Q: What does PBEsol give for Ba3InO5 [I4/mcm]?
A: The elastic Debye temperature is 271.2 K.

Q: What does HSE06 give for WRuNi2 [I-4m2]?
A: The elastic Debye temperature is 431.3 K.

Q: What does PBEsol give for MgGeSe2 [P-3m1]?
A: The elastic Debye temperature is 325.4 K.

Q: What does SevenNet-l3i5 (machine-learned potential) give for CaS3 [Aea2] (remark: doubtful: it relaxed to a cell whose proportions differ from the given one's by over 8%)?
A: The elastic Debye temperature is 268.8 K.